Computed values

With HSE06 on r²SCAN geometries, we obtain for an O atom (bonded to 2 Ga and 2 Zn at 1.89 to 2.20 Å) in non-crystalline Ga-Zn oxide of metal composition Ga:Zn = 1:2 (defect-free, quenched sample 5) (remark: such values missed their lab check; a learned potential made the glass) a ¹⁷O quadrupole coupling constant (C_Q) of 2.12 MHz.
With r²SCAN, we obtain for defect complex of N_O and H near the interface of amorphous SiO₂ on amorphous InGaZnO₄ (6.5 Å into the amorphous InGaZnO4 from interface 1) (remark: one site in one model; includes a wider rearrangement of the stack; its depth differs with its charge; not checked against measurements) an E_b(H) at constant q = +1 (vs. free H atom, E_b > 0 means bound) of 3.53 eV.
With r²SCAN, we obtain for the point defect Co_Si in beta-SiC (net spin 4 μB at charge -1 and 3 μB at charge -2) (remark: the spin is unsure; such values missed their lab check) a Franck–Condon relaxation energy in charge state -1 after a vertical transition from charge state -2 of 0.20 eV, a mean number of phonons emitted (Huang–Rhys factor) on relaxing in charge state -1 from the charge -2 geometry of 2.3, a 1D effective phonon energy ħΩ, charge -1, -1/-2 CCD of 76 meV, a Franck–Condon relaxation energy in charge state -2 after a vertical transition from charge state -1 of 0.20 eV, a mean number of phonons emitted (Huang–Rhys factor) on relaxing in charge state -2 from the charge -1 geometry of 2.2 and a 1D effective phonon energy ħΩ, charge -2, -1/-2 CCD of 76 meV.
Calculations on initially bare α-quartz SiO2(0001), closed by siloxane bridges, after replacing 2.8 O per nm² by S (1.44 nm² cell) with r²SCAN+rVV10 yield a shift of the vacuum level from the unmodified surface, relative to the potential deep in the slab of -0.10 eV.
With PBEsol ΔSCF on r²SCAN+rVV10 geometries, we obtain for an S atom (in a molecule with no bond to the surface; bonded to 2 C) of intact adsorbed thiophene on amorphous HfO₂ surface at a coverage of 6.7 OH per nm² (coverage 0.84 per nm²) (remark: not checked against measurements; one small patch, and a learned potential made the glass) a core-level S 2p3/2 binding-energy shift (relative to S bonded to 2 C in gaseous thiophene) of -1.06 eV.
Calculations on the reaction Ir(hfac)(CO)2* + O* → Ir(CF3C(O)CC(CF3)O)(CO)2* + OH* on Ir(111) precovered with 5.0 O per nm² (1.61 nm² cell, hfac: hexafluoroacetylacetonate) with optB88-vdW//rev-vdW-DF2 (remark: the same calculation in rev-vdW-DF2 missed its lab check on clean surfaces' barriers) yield a barrier height from the separately adsorbed reactants of 2.01 eV.
With r²SCAN+rVV10, we obtain for CO adsorbed on bare Ge(111), with adatoms and rest atoms (2×2) (coverage 0.60 per nm², intact) (remark: this method missed its lab check; at best metastable, as a reacted form is lower in r2SCAN+rVV10) an adsorption energy (negative if bound) of -0.18 eV.
With HSE, we obtain for P on Al's site in wurtzite AlN in P63mc (net spin 0 μB at charge 0 and 1 μB at charge -1) (remark: one charge is never the lowest (negative U); from an extrapolated curve; such barriers missed their lab check, and real ones can be far lower) a Marcus barrier for conduction-band electron capture by the 0 charge state of 0.17 eV and an E_b (Marcus), hole capture, q = -1 of 1.39 eV.
With GGA-PBEsol, we obtain for the band of the bend of CH bonded to two C and Ru (mixed with the C-C stretch of CH bonded to two C and Ru; the highest in wavenumber of 6 such; 2 modes per cell) at the reacting site after the step RuCp2 → Ru(C5H5)* + C5H5* on bare W(110) surface (1.1 nm² cell) (remark: not checked against measurements; the product may have lower forms) a per-cell infrared absorption intensity for light polarized normal to the surface of 0.0 km/mol.
With DD-r²SCAN, we obtain for the point defect Fᵢ in fluorite CaF₂ (net spin 1 μB at charge 0 and 0 μB at charge -1) a transition level ε(0/-) measured from the VBM of 4.15 eV and a transition level ε(0/-) measured down from the CBM of 8.61 eV.
With r²SCAN, we obtain for substitutional Mn on Ni sites at the (111) twin boundary of MnP-type NiSi (substituting on the most open Ni site, one solute atom per 1.14 nm²) (remark: not checked against measurements) an impurity segregation energy with respect to a substitutional lattice site in bulk NiSi (negative if bound) of -0.33 eV.
With r²SCAN + transition-state theory with a kT/h prefactor, we obtain for a Ge-centred dangling bond with Si₂Ge back-bonds near the SiO₂/Si₀.₅Ge₀.₅(001) interface with Si₀.₅Ge₀.₅ at its own relaxed lattice constant (0.9 Å into the Si0.5Ge0.5 from interface 1, total charge 0, reaction: Ge-H + HF → Ge-F + H2) (remark: one path at one site in one model; not checked against measurements) a base-10 logarithm of the zero-point-corrected forward rate in s⁻¹ at 125 °C of -8.0, a base-10 logarithm of the zero-point-corrected forward rate in s⁻¹ at 400 °C of 0.8, a log10 k_−1 (k_−1 in s⁻¹, reverse step, ZPE-corrected) at 125 °C of 2.2 and a log10 k_−1 (k_−1 in s⁻¹, reverse step, ZPE-corrected) at 400 °C of 6.8.
With r²SCAN+rVV10, we obtain for an N atom (bonded to 2 C and Hf) of intact adsorbed Hf(NMe2)4 on bare β-Ga₂O₃ (010) surface (coverage 0.73 per nm²) (remark: the surface is metastable, as it has a lower form; partly dissociated, with a bond stretched by over 18%; a bond of the surface opens) a bond length d(N-C) of 1.45 Å, a bond length d(N-Hf) of 2.10 Å and a Δz above the uppermost heavy atom of the adsorbate-free surface of 3.7 Å.
With HSE06 on r²SCAN geometries, we obtain for an O atom (bonded to 2 In and 2 Zn at 1.95 to 2.16 Å) in non-crystalline In-Zn oxide of metal composition In:Zn = 1:2 (defect-free, quenched sample 5) (remark: such values missed their lab check; a learned potential made the glass) a ¹⁷O quadrupole coupling constant (C_Q) of 2.45 MHz.
With HSE, we obtain for the (B_Mg–B_Mg) defect complex in MgO in Fm3̄m (charge +1, spin 1/2, about C2 symmetry, nucleus: O with 6 Mg at 2.08 to 2.20 Å, 2.79 Å from the atom with the most spin, mean of 2 alike) (remark: this charge is never the stable one) a ¹⁷O hyperfine coupling (A_xx + A_yy + A_zz)/3 of -1.89 MHz, a uniaxial hyperfine constant b of the oxygen-17 nucleus (A∥ = a + 2b) of -0.34 MHz, an oxygen-17 quadrupole coupling constant (QCC) of 0.64 MHz, an EFG asymmetry parameter η of 0.19 and a net unpaired spin inside the atomic Voronoi polyhedron of 0.001 electrons.
With binary-encounter-Bethe (BEB) theory on G0W0 levels//ωB97X-D3(BJ), we obtain for gaseous InMe(OiPr) (name: isopropoxo(methyl)indium) (remark: not checked against measurements) an electron-impact TICS at 8 eV of 0.0712 Å², an electron-impact TICS at 10 eV of 0.453 Å², an electron-impact TICS at 12 eV of 1.22 Å², an electron-impact TICS at 15 eV of 3.10 Å², an electron-impact TICS at 20 eV of 7.16 Å² and an electron-impact TICS at 30 eV of 12.9 Å².